First-principles data

Formula, Functional, Result
"aluminum carbide (0001) [R-3m]/boron arsenide (111)A [F-43m] interface, fit 2", r2SCAN+rVV10, work of separation 1.41 J/m²; shortest distance across 1.76 Å; interface dipole -1.03 eV
"yttrium hexaboride (110) [Pm-3m]/gold(110) [Fm-3m] interface, fit 2", r2SCAN+rVV10, work of separation 2.81 J/m²; shortest distance across 2.30 Å; contact potential -1.36 eV